[r²SCAN] Pd4Bi3 (I4/mmm): partial DOS of Pd 4d states at E_F per eV and Pd atom = 0.16, partial DOS of Bi 6s states at E_F per eV and Bi atom = 0.047, partial DOS of Bi 6p states at E_F per eV and Bi atom = 0.32
[r²SCAN] Ni4Zn3In (R-3m): partial DOS of Ni 3d states at E_F per eV and Ni atom = 0.76, partial DOS of Zn 3d states at E_F per eV and Zn atom = 0.012, partial DOS of In 5s states at E_F per eV and In atom = 0.057, partial DOS of In 5p states at E_F per eV and In atom = 0.50
[r²SCAN] LaCu4Zn2 (I4/mmm): partial DOS of La 5d states at E_F per eV and La atom = 0.93, partial DOS of La 4f states at E_F per eV and La atom = 0.12, partial DOS of Cu 3d states at E_F per eV and Cu atom = 0.078, partial DOS of Zn 3d states at E_F per eV and Zn atom = 0.008
[r²SCAN] orthorhombic Ga₃Ir₂Mg (Cmmm): partial DOS of Ir 5d states at E_F per eV and Ir atom = 0.29, partial DOS of Ga 4s states at E_F per eV and Ga atom = 0.020, partial DOS of Ga 4p states at E_F per eV and Ga atom = 0.23
[r²SCAN] tetragonal AlNi₁₂Ti₃ (P4/mmm): partial DOS of Ti 3d states at E_F per eV and Ti atom = 0.13, partial DOS of Ni 3d states at E_F per eV and Ni atom = 0.40, partial DOS of Al 3p states at E_F per eV and Al atom = 0.094
[r²SCAN] monoclinic BiPd₆Sr₂ (C2/m): partial DOS of Sr 4d states at E_F per eV and Sr atom = 0.27, partial DOS of Pd 4d states at E_F per eV and Pd atom = 0.37, partial DOS of Bi 6s states at E_F per eV and Bi atom = 0.078, partial DOS of Bi 6p states at E_F per eV and Bi atom = 0.84
[r²SCAN] monoclinic Rh₂PaCa₂ (C2/c): partial DOS of Ca 3d states at E_F per eV and Ca atom = 0.42, partial DOS of Pa 6d states at E_F per eV and Pa atom = 0.98, partial DOS of Pa 5f states at E_F per eV and Pa atom = 0.57, partial DOS of Rh 4d states at E_F per eV and Rh atom = 0.17
[r²SCAN] tetragonal Zn₂AgPd₉ (P4/mmm): partial DOS of Pd 4d states at E_F per eV and Pd atom = 1.10, partial DOS of Ag 4d states at E_F per eV and Ag atom = 0.064, partial DOS of Zn 3d states at E_F per eV and Zn atom = 0.008
[r²SCAN] orthorhombic AlAuPr (Pnma): partial DOS of Pr 5d states at E_F per eV and Pr atom = 1.08, partial DOS of Au 5d states at E_F per eV and Au atom = 0.13, partial DOS of Al 3p states at E_F per eV and Al atom = 0.78
[r²SCAN] hexagonal Zn₂Cu₃Zr (P6₃/mmc): partial DOS of Zr 4d states at E_F per eV and Zr atom = 1.37, partial DOS of Cu 3d states at E_F per eV and Cu atom = 0.11, partial DOS of Zn 3d states at E_F per eV and Zn atom = 0.011
[r²SCAN] tetragonal Pt₃PdMg₂Si₄ (P-4m2): partial DOS of Pd 4d states at E_F per eV and Pd atom = 0.41, partial DOS of Pt 5d states at E_F per eV and Pt atom = 0.29, partial DOS of Si 3p states at E_F per eV and Si atom = 0.49
[r²SCAN] monoclinic In₂ZnAg₃ (C2/c): partial DOS of Ag 4d states at E_F per eV and Ag atom = 0.046, partial DOS of Zn 3d states at E_F per eV and Zn atom = 0.006, partial DOS of In 5s states at E_F per eV and In atom = 0.10, partial DOS of In 5p states at E_F per eV and In atom = 0.41
[r²SCAN] monoclinic Sn₄Cu₂Ni (C2/m): partial DOS of Ni 3d states at E_F per eV and Ni atom = 0.38, partial DOS of Cu 3d states at E_F per eV and Cu atom = 0.093, partial DOS of Sn 5s states at E_F per eV and Sn atom = 0.092, partial DOS of Sn 5p states at E_F per eV and Sn atom = 0.29
[r²SCAN] hexagonal Hf₃BaN₄ (P6₃/mmc): partial DOS of Ba 5d states at E_F per eV and Ba atom = 0.42, partial DOS of Hf 5d states at E_F per eV and Hf atom = 0.38, partial DOS of N 2p states at E_F per eV and N atom = 0.084
[r2SCAN+rVV10] tetragonal SnLa₄Sb₂Te (I-4m2): partial DOS of Te 5s states at E_F per eV and Te atom = 0.00, partial DOS of Te 5p states at E_F per eV and Te atom = 0.016
[r²SCAN] tetragonal GaZn₄Au₃Y₂ (P-4m2): partial DOS of Y 4d states at E_F per eV and Y atom = 0.89, partial DOS of Au 5d states at E_F per eV and Au atom = 0.083, partial DOS of Zn 3d states at E_F per eV and Zn atom = 0.010, partial DOS of Ga 4s states at E_F per eV and Ga atom = 0.042, partial DOS of Ga 4p states at E_F per eV and Ga atom = 0.50